First-principles data

Bi on Si's site in β-Si3N4 in P63/m (charge -1, atom: N with 2 Si at 1.70 Å and 1 Bi at 2.18 Å, 1.9 Å from the defect) was studied in r2SCAN ΔSCF (remark: such values missed their lab check), where its N 1s binding energy shift with respect to the corresponding site in the pristine bulk equals -1.41 eV, its N 1s core-level binding energy shift relative to the average over N sites in the perfect crystal equals -1.31 eV, its initial-state contribution to the N 1s core-level shift relative to the same site in the perfect crystal equals -0.94 eV and its screening contribution to the N 1s binding-energy shift with respect to the corresponding site in the pristine crystal equals -0.47 eV.
Within PBEsol ΔSCF on r2SCAN+rVV10 geometries, an N atom (in C8H26N4Sn; bonded to H, 2 C and Sn) of reacted Sn(NMe2)4 (turned into C8H26N4Sn (with H2 from the slab, on O)) on α-SiO₂(0001) (quartz) with 9.7 geminal Si–OH groups per nm² (at a coverage of 0.70/nm²) (remark: not checked against measurements; other products may be lower) is found to have a XPS chemical shift of N 1s relative to nitrogen bonded to 2 C and Sn in gaseous tetrakis(dimethylamino)tin of 2.72 eV.